DFT results

Task: estimate the DFT-r2SCAN result for triclinic As4 La2 O9 (No. 2).
Answer: centre of the most intense infrared absorption band 605 cm⁻¹, integrated molar absorption coefficient of the strongest IR band 1482 km/mol, total infrared intensity 10912 km/mol and wavenumber of the highest-lying longitudinal polar phonon 832 cm⁻¹

Q: What does r²SCAN and r²SCAN+rVV10 give for In2S3 (I41md)?
A: The maximum Pockels coefficient r_max is 2.54 pm/V, the max. electro-optic FOM (n³r) is 23.0 pm/V and the largest n³r divided by the dielectric constant along the field is 3.56 pm/V.

Task: estimate the HSE06 with spin–orbit coupling result for valence-band holes in orthorhombic Cs3 I1 O5 (No. 63) (remark: The holes are so heavy that they may hop rather than move in bands, which the calculation assumes).
Answer: thermopower S with 1e+18 carriers/cm³ at 300 K 803 μV/K, thermopower S with 1e+19 carriers/cm³ at 300 K 604 μV/K, thermopower S with 1e+20 carriers/cm³ at 300 K 406 μV/K and thermopower S with 1e+21 carriers/cm³ at 300 K 204 μV/K

Q: What does DFT-r2SCAN give for trigonal Ag1 F6 Mg1 Rh1 (No. 163)?
A: The wavenumber of the highest-lying longitudinal polar phonon is 571 cm⁻¹.

Task: estimate the r²SCAN+rVV10 and HSE06 result for Ba5Fe4S11 (Pmn21).
Answer: centre of the most intense infrared absorption band 354 cm⁻¹, integrated molar absorption coefficient of the strongest IR band 845 km/mol, total infrared intensity 6622 km/mol and wavenumber of the highest-lying longitudinal polar phonon 416 cm⁻¹

Q: What does r²SCAN+rVV10 give for orthorhombic As4 In2 Sr3 (No. 58)?
A: The mean phonon frequency ⟨ω⟩ for Sr atoms is 111 cm⁻¹, the mean phonon frequency ⟨ω⟩ for In atoms is 117 cm⁻¹ and the mean phonon frequency ⟨ω⟩ for As atoms is 144 cm⁻¹.

Q: What does DFT-r2SCAN give for orthorhombic Al4 La4 O15 Sr1 Ti1 (No. 65) (remark: without LO-TO splitting)?
A: The top zone-centre optical mode is 789 cm⁻¹.

Q: What does DFT-r2SCAN give for monoclinic Eu1 F1 Mo1 O4 (No. 14)?
A: The vibrational Helmholtz energy A_vib at 50 K is 64 meV per atom, the vibrational Helmholtz energy A_vib at 100 K is 62 meV per atom, the vibrational Helmholtz energy A_vib at 200 K is 50 meV per atom, the vibrational Helmholtz energy A_vib at 298 K is 31 meV per atom, the vibrational Helmholtz energy A_vib at 600 K is -66 meV per atom and the vibrational Helmholtz energy A_vib at 1000 K is -250 meV per atom.